Calculated properties

orthorhombic Pt-Rh-Cd compound PtRh2Cd (Cmmm)
functional: PBEsol
bulk modulus: 225 GPa

AgCNS (R3m), +1% uniaxial strain along [1-100]
functional: PBEsol
lowest optical phonon at the zone centre (negative if imaginary): 66.65 cm⁻¹
mean electronic relative permittivity: 3.798
long-wavelength refractive index (mean over directions): 1.949

Cs2NiF5 (P4/mmm)
functional: r2SCAN
energy of formation: -2.61 eV/atom

Na2ZrBr6 (Fm-3m)
functional: PBEsol
remark: doubtful
mean electron mass: 1.14 m_e

rhombohedral ordered Sn0.125Ge0.75Si0.125 (R3m)
functional: LDA
density of states within about 0.2 eV of the Fermi level: 0.034 states/eV per atom

Mg2Hg3Se3Te2 (R3m), -3% biaxial strain in the (0001) plane
functional: PBEsol
lowest optical phonon at the zone centre (negative if imaginary): 15.14 cm⁻¹

trigonal scandium indium gallium oxide Sc2InGaO6 (P-3m1)
functional: SG4
remark: without LO-TO splitting
top optical phonon: 650 cm-1

CsNbCl6 (R-3), at 8 GPa
functional: r2SCAN
computed band gap: 2.25 eV

rhombohedral Lu2AsTe (R-3m)
functional: LDA (VWN)
density of states within about 0.2 eV of the Fermi level: 0.363 states/eV per atom
mean Fermi velocity: 6.226 10⁵ m/s

WPt4 (I4/m)
functional: PBEsol
elastic constant C33: 441.6 GPa
elastic constant C44: 163.1 GPa
highest zone-centre vibration of the computed cell: 178.5 cm⁻¹
Poisson's ratio (Hill average): 0.321
longitudinal speed of sound in a polycrystal: 4.721 km/s
transverse speed of sound in a polycrystal: 2.425 km/s

monoclinic Ti3VMo2Ru2N4 (C2)
functional: TPSS
remark: doubtful: it includes the strain energy of another functional's geometry
energy of mixing from Ti2MoRuN2 and V2MoRuN2 in the Imm2 structure: 5.937 meV/atom

hexagonal Sr-Pt-Sn compound SrPt3Sn2 (P6/mmm)
functional: r2SCAN
lowest optical phonon at the zone centre (negative if imaginary): -36.96 cm⁻¹

LaCN2I (P21/m)
functional: PBEsol
static permittivity: 15.3

trigonal indium aluminum nitride InAl2N3 (P-3m1)
functional: GLLB-SC
computed band gap: 4.15 eV

orthorhombic MgSiN2 (Pna21), uniaxially strained by +1.2% along [100]
functional: PBEsol
energy relative to the unstrained cell: 1.131 meV/atom
uniaxial stress, positive in tension: 2.859 GPa

trigonal Y3PS2 (P-3m1)
functional: PET-OMat-S (machine-learned potential)
energy of formation: -1.95 eV/atom